DFT results

Q: What does r2SCAN+D3(BJ) give for an As substitutional on S (site 1 of 3) in HfSnS3Se (#2) (1 in every 12 substituted)?
A: The net spin magnetic moment per cell is 0.979 μB and the maximum local spin moment is 0.349 μB.

Task: estimate the rVV10 result for a neutral Cu interstitial in BaSe2O5 (C2/c) (32-atom cell).
Answer: net spin magnetic moment per cell 1 μB and maximum local spin moment 0.177 μB

Q: What does r²SCAN give for a neutral Co vacancy in BaCo2P2O8 (R-3) (52-atom cell)?
A: The net spin magnetic moment per cell is 23 μB and the maximum local spin moment is 2.817 μB.

Q: What does r2SCAN+rVV10 give for a neutral Ti vacancy (6-fold site) in BaTi2AlO6 (#8) (simulation box of 30 atoms)?
A: The net spin magnetic moment per cell is 1 μB.

Q: What does DD-RSH-CAM give for a neutral Sb vacancy in K2Pb2AsSb (#156) (simulation box of 24 atoms) (remark: doubtful)?
A: The net spin magnetic moment per cell is 0.500 μB and the maximum local spin moment is 0.038 μB.

Task: estimate the PBEsol result for Ti substituting for Nb in Cs2AgNbSe4 (Fddd) (1 in 4) (remark: doubtful).
Answer: net spin magnetic moment per cell 0.903 μB

Task: estimate the PBEsol result for a neutral O interstitial in Mg2AgF5 (#63) (simulation box of 48 atoms).
Answer: net spin magnetic moment per cell 1.998 μB and maximum local spin moment 0.940 μB

Q: What does PBEsol give for a neutral P vacancy (site 7 of 7) in In3GaAl3P7 (#8) (simulation box of 42 atoms) (remark: doubtful: it relaxed to a cell whose proportions differ from the given one's by over 8%)?
A: The net spin magnetic moment per cell is 0.625 μB and the maximum local spin moment is 0.040 μB.

Task: estimate the r2SCAN+D4 result for a neutral Ac vacancy in a sheet of Ac2SiBr2 (simulation box of 35 atoms) (remark: doubtful).
Answer: net spin magnetic moment per cell 1 μB

Task: estimate the MS0 result for Sr4Sn2PO7 (Cmm2) (far pair).
Answer: net spin magnetic moment per cell 1.999 μB and maximum local spin moment 0.340 μB

Q: What does rVV10 give for Ni substituting for As in AsNbO4 (P-1) (1 in 6)?
A: The net spin magnetic moment per cell is 3 μB and the maximum local spin moment is 1.622 μB.

Q: What does PBEsol give for a neutral N vacancy (site 1 of 8) in ScGa5Al2N8 (#8) (simulation box of 32 atoms)?
A: The net spin magnetic moment per cell is 0.938 μB and the maximum local spin moment is 0.103 μB.

Task: estimate the PBEsol result for a P substitutional on Te (next to 6 Ca) in SrCa2Te3 (#164) (dopant: P, 16.7%) (remark: doubtful: the moment doesn't fit the electron count, so bands are partly filled on this k-mesh).
Answer: net spin magnetic moment per cell 0.833 μB and maximum local spin moment 0.458 μB

Task: estimate the PBEsol result for a C substitutional on N in perovskite LaZrNO2 (1 in every 8 substituted) (remark: doubtful).
Answer: net spin magnetic moment per cell 0.272 μB and maximum local spin moment 0.113 μB

Task: estimate the HSE06 result for a neutral C vacancy in a sheet of CoC4N2H4Cl2 (26-atom cell).
Answer: net spin magnetic moment per cell 6 μB and maximum local spin moment 2.712 μB

Q: What does r2SCAN+rVV10 give for a neutral Zn vacancy (site 2 of 7) in MgZn7S7Se (P3m1) (48-atom cell) (remark: doubtful: the moment doesn't fit the electron count, so bands are partly filled on this k-mesh)?
A: The net spin magnetic moment per cell is 0.934 μB and the maximum local spin moment is 0.197 μB.